DFT results

| crystal | space group | case | functional | result |
|---|---|---|---|---|
| SrGe₂O₅ | P-1 | point defect V_Sr⁰, 48-atom host supercell, chemical potentials taken from the elemental phases | r²SCAN+rVV10 | E_form 10.88 eV |
| Ni₈N(111) surface | Fm-3m | film thickness 8.2 Å | r2SCAN | mean density of states in a window of roughly ±0.2 eV centred on E_F 1.151 states/eV per atom; spin polarisation of the electronic states near the Fermi level -61.41 %; max. atomic spin moment m_s 0.983 μ_B |
| Rh₃Co₇ | P-6m2 | point defect Zn_Co (site 3 of 4), 4.76% Zn substitution | PBEsol | a 2.573 Å; lattice constant c 20.37 Å; mean distance between the dopant and its 12 nearest neighbours 2.563 Å; change in average atomic volume 0.587 % |
| NpAl₃ | Pm-3m | point defect V_Np⁰, periodic cell with 32 atoms | PBEsol | mean radial displacement of the defect's first coordination shell (positive outward) -0.089 Å; maximum atomic displacement in the host lattice 0.089 Å |
| NiSi₂P₃(100) surface | Imm2 | film thickness 3.5 Å | r²SCAN+rVV10 | E_vac − E_F 5.37 eV |
| Rh₂In₉ | P2₁/c | point defect Pt_Rh, 1 out of 8 | r2SCAN | substitution energy E_sub 0.04 eV |
| LaYGe₃ | C2/c | point defect Lu_Y, 1 out of 6 | SG4 | mean density of states in a window of roughly ±0.4 eV centred on E_F 0.522 states/eV per atom |
| Ag₂Cu | P-3m1 | point defect Pb_Ag (site 2 of 3), 1 out of 24 | PBEsol | mean density of states in a window of roughly ±0.4 eV centred on E_F 0.288 states/eV per atom |
| Sr₃SnGe₂F₁₈ | R32 | - | PBEsol | mixing energy relative to SrSnF₆ and SrGeF₆ in the P312 structure -5.819 meV atom⁻¹ |
| LaNiGa | P63/mmc | (11-20) surface, 6.4 Å film | PBEsol | mean density of states in a window of roughly ±0.2 eV centred on E_F 0.990 states/eV per atom |
| RhCo2Al4 | R-3m | (10-11) surface, 10.4 Å film | PBEsol | mean density of states in a window of roughly ±0.2 eV centred on E_F 0.567 states/eV per atom; spin polarisation of the electronic states near the Fermi level -6.04 %; max. atomic spin moment m_s 0.865 μ_B |
| Al₂B₄AsP₃Sb₂ | Cm | - | HSE06 | cell volume per atom 17.0 Å³ per atom |
| ScTi₂N₂(010) surface | Immm | film thickness 10.3 Å | PBEsol | E_vac − E_F 3.11 eV |
| Sr₂NiSi₃ | Pmm2 | point defect Cu_Ni, 1 out of 4 | MACE-MPA-0 (machine-learned potential) | substitution energy E_sub 0.18 eV |
| double perovskite Ba₂LiOsO₆ | - | - | r²SCAN-L | mean density of states in a window of roughly ±0.4 eV centred on E_F 0.563 states/eV per atom |
| CrB-type niobium monoboride | Cmcm | point defect Cl_B, 1 out of 14 | HSE06 | substitution energy E_sub 5.87 eV |